Computed values

PBEsol run on Al4AsTe3 (No. 139) finished: elastic constant C33 = 114.0 GPa, elastic constant C44 = 23.92 GPa, Poisson's ratio (Hill average) = 0.292, longitudinal speed of sound in a polycrystal = 4.583 km/s, transverse speed of sound in a polycrystal = 2.486 km/s, elastic Debye temperature = 291.9 K
HSE12s run on Ti2NbV2Fe (C2/m) (remark: doubtful: the average over energy may be far from the value at the Fermi level itself, and can even change the other way) finished: density of states within about 0.2 eV of the Fermi level = 0.483 states/eV per atom
PET-OMat-S (machine-learned potential) run on ordered Mg0.5Cd0.5S (No. 12) finished: volume = 25 Å³ per atom
DD-r2SCANH run on BSe (P-3m1) finished: calculated band gap = 3.0 eV